Q: What does ωB97M-V//ωB97X-D3(BJ) give for the gas-phase dissociation MgCl(NEt2)⁺ → Mg(NEt2)⁺ (rearranged) + Cl (remark: not checked against measurements)?
A: The dissociation energy at 0 K is 4.08 eV.

Task: estimate the DFT-HSE06 result for Hg(Si) in zinc-blende Si0.5Ge0.5 (ordered alloy, ground-state structure in each charge state) (remark: the spin is unsure; not checked against measurements).
Answer: defect relaxation volume for q = 0 11.3 Å³, rate of change of formation energy with (001) in-plane biaxial tensile strain at charge 0 -78 meV/%, rate of change of the formation energy with uniaxial-stress tensile strain along [110], q = 0, lowest value over orientations -65 meV/% and dE_f/dε for uniaxial stress ∥ [110] (ε > 0 in tension, q = 0, max. over orientations) -9 meV/%

Task: estimate the ωB97X-D3(BJ) result for gaseous Mg(allyl)2⁺ (doublet, cation of: bis(allyl)magnesium).
Answer: Hirshfeld partial charge on magnesium 0.63 e, least positive Hirshfeld charge on one allyl ligand -0.09 e, most positive Hirshfeld charge on one allyl ligand 0.45 e, Hirshfeld spin on Mg 0.07, lowest Hirshfeld spin population on one allyl ligand 0.00 and highest Hirshfeld spin population on one allyl ligand 0.92

Q: What does harmonic transition-state theory on RPBE//rev-vdW-DF2 give for the elementary step SiCl4* + * → SiCl3* + Cl* on Co(0001) (remark: DFT didn't follow the whole path; the reactant is unbound in this method, so this means little)?
A: The log₁₀ of the forward rate constant kf (s⁻¹) at 200 °C is 1.5, the log₁₀ of the forward rate constant kf (s⁻¹) at 300 °C is 3.4 and the log₁₀ of the forward rate constant kf (s⁻¹) at 400 °C is 4.8.

Q: What does r2SCAN+rVV10 give for the reaction Cu(acac)2 → Cu(acac)* + acac* (dissociative adsorption) on adsorbate-free Mo(110) (cell cross-section 1.12 nm² parallel to the surface) (remark: crowded by its periodic images; the saddle covers only a later part of the step; the saddle may be that of another motion)?
A: The Bader atomic charge Q(Mo) of the reacting atom in the transition-state structure is 0.40 e and the Bader atomic charge Q(Cu) of the reacting atom in the transition-state structure is 0.56 e.

Task: estimate the scalar-relativistic CCSD(T) result for an isolated neutral Li–C atom pair (lowest state identified, atoms colliding head-on, vs. initial relative kinetic energy) (remark: not checked against measurements).
Answer: minimum approach distance at an energy of 1000 eV 0.135 Å and minimum approach distance at an energy of 3000 eV 0.0615 Å

Q: What does DFT (LDA) give for rutile-phase TiO2 containing 1 Al in place of Ti and 1 Cl in place of O per 16 formula units (lowest-energy configuration found, relaxed to zero stress, space group Cm, parent rutile axes with a ≤ b) (remark: not checked against measurements; the rutile cell can't hold a distortion that may lower it)?
A: The unit cell parameter a is 4.580 Å, the lattice constant b is 4.580 Å, the c is 2.925 Å, the V per formula unit is 30.67 Å³ and the max. cell-angle deviation from 90° is 1.5 deg.

Q: What does DFT-r2SCAN give for tetragonal (P42/nmc) HfO2 with Mg on 3.12% of the cation sites and compensating vacancies on 1.56% of the O sites (clamped to the polar phase's (001) plane at -2% biaxial strain, in its own lowest orientation, one quasi-random Hf31MgO63 cell) (remark: not checked against measurements; the tetragonal cell has distorted in this method)?
A: The min(apc, bpc, cpc) is 4.927 Å, the intermediate-length cell edge in the pseudocubic setting is 5.134 Å and the longest pseudocubic lattice parameter is 5.245 Å.

Task: estimate the HISS result for an O vacancy near the interface of amorphous HfO2 on amorphous SiO2 (5.5 Å into the amorphous HfO2 from interface 1, at a site bonded to 3 Hf) (remark: one site in one model; the same calculation in HSE06 missed its lab check).
Answer: trap energy ET − EV for the +1/0 transition, with respect to the a-HfO2 valence band 4.97 eV

Q: What does HSE06 + one-dimensional multiphonon theory give for Ti(i) in wurtzite gallium mononitride (total magnetization (μB): 0 for q = +4, 1 for q = +3) (remark: an unsure charge correction; the repulsion is overstated; such values missed their lab check badly, and real capture can be far faster)?
A: The σp (direct multiphonon, 300 K, q = +3) is 3.5e-22 cm², the σp (direct multiphonon, 150 K, q = +3) is 6.8e-24 cm², the σp (direct multiphonon, 450 K, q = +3) is 2.1e-21 cm², the nonradiative hole capture coefficient at 300 K, direct multiphonon emission, for a centre initially in charge state +3 is 3.5e-15 cm³/s and the local Arrhenius activation energy of the cross-section for capturing a hole at charge +3, near 300 K is 0.12 eV.

Task: estimate the r2SCAN ΔSCF on r2SCAN+rVV10 geometries result for a Hf atom (in C6H16HfN2; bonded to 2 N, and to 2 O of the surface) of the adsorbed product of the step O-Hf(NEtMe)3* + H → O-Hf(NEtMe)2* + HNEtMe (earlier: Hf(NEtMe)4 binds at O-H and loses NEtMe as HNEtMe) on α-cristobalite SiO2(101) slab with single (Q3) silanols at a coverage of 4.9 nm⁻² (coverage = 0.61/nm2) (remark: not checked against measurements; the product may have lower forms; about the mean of a spin-split line; less sure for a transition metal in a compound).
Answer: Hf 4f7/2 binding energy minus that of Hf coordinated to 4 N in gas-phase TEMAHf 0.67 eV, initial-state part of the Hf 4f7/2 shift (relative to Hf bonded to 4 N in gaseous Hf(NEtMe)4) 1.17 eV and final-state (screening) part of the Hf 4f7/2 shift (relative to Hf bonded to 4 N in gaseous Hf(NEtMe)4) -0.50 eV

Task: estimate the DFT-r2SCAN result for an In atom (bonded to 6 O; to 5 O without the defect; 3.96 Å from the defect) at an O vacancy holding one H (charge +1; as H on metal; the missing O was bonded to 1 In and 3 Zn; nearest metals Zn at 1.8 Å, In at 2.1 Å, Zn at 2.4 Å, Zn at 2.4 Å and In at 3.6 Å) in a-In–Ga–Zn–O with cation ratio In:Ga:Zn = 5:1:6 (remark: such values missed their lab check, which had only other elements; a learned potential made the glass).
Answer: C_Q(¹¹⁵In) -183 MHz and EFG asymmetry parameter η 0.49

Task: estimate the r2SCAN+rVV10 result for one triplet O2 molecule in amorphous SiBCN with 8% H (modelled as Si28B24N54C8H10) (at one cell's bottleneck, in a ring of 5 Si, 4 B, 1 C and 8 N atoms, centred 1.67 Å from the nearest atom of the undisturbed glass, closest contact O to H 1.85 Å, at the transition state) (remark: the glass is a bond-switching model; the search can miss sites where the gas takes an electron or reacts; for the intact gas, which may also react with the glass; another electronic state may be lower).
Answer: highest harmonic vibrational wavenumber of the guest in the rigid glass 1430 1/cm, 2nd highest harmonic frequency of the guest (host atoms fixed) 250 1/cm, harmonic wavenumber ν̃ of the 3rd highest guest mode in a rigid glass matrix 200 1/cm, 4th highest harmonic frequency of the guest (host atoms fixed) 120 1/cm and 5th highest harmonic frequency of the guest (host atoms fixed) 80 1/cm

Q: What does HSE06 on r2SCAN geometries give for an O atom (bonded to 3 In and 1 Zn; 3.75 Å from the defect) at an O vacancy holding two H (charge +2; as one H on metal and a hydroxyl; the missing O was bonded to 1 In and 2 Zn; nearest metals Zn at 1.9 Å, In at 2.2 Å, Zn at 2.4 Å, In at 3.1 Å and Zn at 3.6 Å) in amorphous In-Ga-Zn oxide (In:Ga:Zn = 2:1:3) (remark: such values missed their lab check; a learned potential made the glass)?
A: The C_Q (e²qQ/h) of ¹⁷O is -2.13 MHz.

Q: What does DFT (LDA) give for Pca2₁ ZrO2 with 3.12% Y on cation sites and 1.56% F on anion sites (fully relaxed, one Zr31YO63F special quasirandom structure (SQS), single-domain, x_1 along the long axis and x_3 along P, with P referenced to fluorite) (remark: not checked against measurements)?
A: The piezoelectric coefficient d33 is -3.4 pm/V, the piezoelectric coefficient d31 is -0.6 pm/V, the piezoelectric coefficient d32 is -2.9 pm/V, the piezoelectric coefficient d15 is -2.0 pm/V, the piezoelectric coefficient d24 is 8.9 pm/V and the film piezoelectric modulus d33,f under substrate clamping, along c is -4.64 pm/V.

Task: estimate the ωB97M-V/SMD//B3LYP-D4 result for the 2nd intermediate in Ga-O cleavage with HF2⁻(aq) as the etching species and the Ga(OH)F(H2O)-OGa(OH)2(H2O) cluster standing in for Ga2O3 (3 further explicit waters, etchant at 1 mol/L, a path on which the metal first binds the new group; at this point: with the bond whole and a new group other than water on the metal).
Answer: Wiberg index of the scissile Ga–O bond to the leaving group 0.38, IAO partial charge of the central Ga 1.37 e and net atomic charge of the leaving O from IAO population analysis -0.82 e

Q: What does ωB97X-D3(BJ) give for gaseous ZnCl(iPr-amd) (name: chloro(N,N'-diisopropylacetamidinato)zinc)?
A: The Hirshfeld partial charge on zinc is 0.51 e, the Hirshfeld partial charge on chlorine is -0.36 e and the Hirshfeld charge on the N,N'-diisopropylacetamidinato ligand is -0.15 e.

Task: estimate the PBEsol on HSE06 geometries result for H(i)–H(i) in w-aluminium nitride (charge -1, spin 1/2, about C3v symmetry, nucleus: Al with 4 N at 1.87 to 1.90 Å and 1 H at 2.00 Å, 2.0 Å from the atom with the most spin, mean of 3 alike) (remark: this charge is never the stable one).
Answer: quadrupole coupling constant CQ(²⁷Al) -1.06 MHz and Voronoi atomic spin population ρ 0.005 electrons

Q: What does DFT (LDA) give for wurtzite Zn0.67Mg0.33O with Se on 2.08% of the anion sites (stress-free, one quasi-random Zn32Mg16O47Se cell) (remark: not checked against measurements)?
A: The static dielectric constant in the c-plane, strain-clamped is 7.76 and the ε33^S (static) is 8.79.

Q: What does RPBE on rescaled r2SCAN geometries (VASP) give for Ir_Al at the ISF on the (111) plane in aluminium (Fm-3m, #225) (remark: not checked against measurements; a relaxation didn't converge; the reference site may not be converged)?
A: The segregation energy at the site closest to the fault plane (negative = bound) is 0.095 eV and the E_seg at the most stable site near the fault, negative for binding is -0.085 eV.

Task: estimate the ωB97M-V/SMD//B3LYP-D4 result for the cleavage of the Ga–N bond by aqueous OH⁻ in the Ga(OH)2(H2O)-NHGa(OH)2(H2O) cluster model of GaN (3 more waters included explicitly, 1 mol dm⁻³ etchant, proceeds by hydrolysis) (remark: this method missed its lab check; the metal has fewer neighbors than in many solids, so may react far more easily than its film; the metal may hold too few waters; ωB97M-V's barriers on metals are below measured ones; forms with a further bridge, which can be much lower, were left out).
Answer: gas-phase electronic component of the free-energy barrier at 25 °C 88.4 kJ/mol, continuum solvation term of the activation Gibbs energy ΔG‡ at 25 °C -18.3 kJ/mol, ZPE correction to the activation free energy at 25 °C -7.5 kJ/mol, finite-temperature enthalpy correction to the Gibbs free energy barrier (without ZPVE) at 25 °C -0.7 kJ/mol and entropic contribution (−TΔS‡) to the Gibbs free energy of activation at 25 °C 1.3 kJ/mol

Task: estimate the r2SCAN-D4/SMD//B3LYP-D4 with 12 explicit outer waters result for the reaction [Pb(H2O)6]²⁺ + C2H2N3⁻ ⇌ [Pb(C2H2N3)(H2O)4]⁺ + 2 H2O in aqueous solution (ligand, in any protonation state: 1,2,4-triazole) (remark: the same calculation in ωB97M-V/SMD missed its lab check; the method's mean absolute error on like measurements is 1.9 log units).
Answer: binding constant expressed as log10 K at 25 °C 3.2

Q: What does B2GP-PLYP-D3(BJ)//ωB97X-D3(BJ) give for the gas-phase ion-pair formation e⁻ + AlMeEt → AlEt⁺ + CH3⁻ + e⁻ (remark: not checked against measurements)?
A: The thermochemical threshold at 0 K is 9.33 eV.

Task: estimate the ωB97M-V//ωB97X-D3(BJ) result for gaseous MoOCl3 (name: trichlorooxomolybdenum).
Answer: Mo 4d character of the excess-electron orbital in the relaxed anion 66 %, Cl 3p character of the excess-electron orbital in the relaxed anion 26 %, O 2p character of the excess-electron orbital in the relaxed anion 4 % and root-mean-square radius of the excess electron's orbital at the optimized anion geometry 1.6 Å

Q: What does detailed balance with unit sticking on r2SCAN+rVV10//rev-vdW-DF2 give for SiBrCl3 adsorbed on Si-terminated TiSi(210) (axes b < c < a) (remark: the same calculation in rev-vdW-DF2 missed its lab check on binding energies)?
A: The log10(k_des/s⁻¹) at 200 °C is 10.0, the log10(k_des/s⁻¹) at 300 °C is 11.0 and the log10(k_des/s⁻¹) at 400 °C is 11.8.

Q: What does rev-vdW-DF2 give for C2H5 adlayer on the Al/Rh-terminated RhAl(110) surface (1.01 nm² of surface per periodic cell) (remark: a forced packing, past saturation)?
A: The WF at 9.9 per nm² is 3.98 eV and the mean Bader charge per adsorbate at 9.9 per nm² is -0.40 e.

Task: estimate the rev-vdW-DF2 result for a stepped Ir(211) slab with one Ag-for-Ir substitution in its topmost atomic plane.
Answer: height of Ag relative to the top atomic plane of the clean surface 0.31 Å, Ag displacement from the ideal lattice site 0.32 Å, closest silver–iridium contact distance 2.84 Å, atoms-in-molecules (AIM) charge of silver 0.12 e and maximum relaxation distance of any host atom 0.09 Å

Task: estimate the optB88-vdW//r2SCAN+rVV10 result for the reaction Mo(PhEt)2 → Mo(PhEt)* + PhEt (Mo(PhEt)2 = bis(ethylbenzene)molybdenum) on amorphous Si3N4 surface with 4.3 NH2 nm⁻² and 4.3 NH nm⁻² (cell footprint 1.16 nm²) (remark: not checked against measurements; a structure isn't fully relaxed; its edge-sharing tetrahedra may be unusually reactive; one patch of a glass that a learned potential made; the slab has a lower form).
Answer: net reaction energy with reactants and products at infinite separation 0.89 eV

Task: estimate the ωB97M-V/SMD//B3LYP-D4 result for the reaction H3PO4 + SiH(OH)2(OSiH3) → P(O)(OH)2(OSiH(OH)2) + SiH3(OH) in aqueous solution (non-ionized species at 1 mol·L⁻¹ in pure water, solvent not modeled explicitly) (remark: checked against only a few measurements).
Answer: G(products) − G(reactants) at 25 °C 11.7 kJ/mol and electronic reaction energy 6.5 kJ/mol

Task: estimate the ωB97M-V without VV10//ωB97X-D3(BJ) result for gaseous Mo(EtCp)(NO) (name: (ethylcyclopentadienyl)(nitrosyl)molybdenum) (remark: a ground state's spin is unsure).
Answer: permanent dipole moment 4.16 D

Q: What does r2SCAN + Boltzmann transport with a constant mean free path give for L12 Pd3Ti (Pm-3m, #221) (r2SCAN-relaxed structure) (remark: this method missed its lab check; the mean Hall coefficient's sign depends on the scattering that is assumed)?
A: The low-field Hall coefficient R0 at T = 295 K is -10.3 ×10⁻¹⁰ m³/C.

Task: estimate the ωB97M-V//ωB97X-D3(BJ) result for the gas-phase dissociation Si3H8⁺ → SiH(SiH3)2⁺ + H (remark: not checked against measurements).
Answer: dissociation energy at 0 K 1.82 eV